Calculated properties

Co6InGe [P4/mmm, No. 123]; r²SCAN; density: 9.20 g/cm³; energy above competing phases: 115 meV/atom; cohesive energy: 4.22 eV/atom; states at Fermi level: 0.53 per eV per atom
Hf8N5 [P-4m2, No. 115]; r²SCAN; density: 13.45 g/cm³; energy above competing phases: 74 meV/atom; cohesive energy: 7.30 eV/atom; states at Fermi level: 0.43 per eV per atom
Hf2TiN3 [I4/mmm, No. 139]; r²SCAN; density: 11.21 g/cm³; energy above competing phases: 31 meV/atom; cohesive energy: 7.19 eV/atom; states at Fermi level: 0.34 per eV per atom
Sc2Se3 [Fddd]; r²SCAN; density: 4.48 g/cm³; energy above competing phases: -100 meV/atom; cohesive energy: 5.10 eV/atom; vs experiment: density = 4.55 g/cm³ (Sc2S3 type, orthorhombic, 298 K), cohesive energy = 4.91 eV per atom (heats of formation)
Ba3Mo2O9 [R-3m, No. 166]; r²SCAN; density: 6.28 g/cm³; energy above competing phases: 18 meV/atom; cohesive energy: 5.83 eV/atom
MgZrO3 [R3c, No. 161]; r²SCAN; density: 4.73 g/cm³; energy above competing phases: 48 meV/atom; cohesive energy: 6.57 eV/atom
brannerite-type ZnV2O6 [C2/m, No. 12]; r²SCAN; density: 4.36 g/cm³; energy above competing phases: 5 meV/atom; cohesive energy: 5.43 eV/atom; vs experiment: ZnV2O6 (C2): density = 4350 kg/m³
BaTe3 [P-42_1m, No. 113]; r2SCAN+rVV10; density: 6.16 g/cm³; energy above competing phases: -10 meV/atom; cohesive energy: 3.52 eV/atom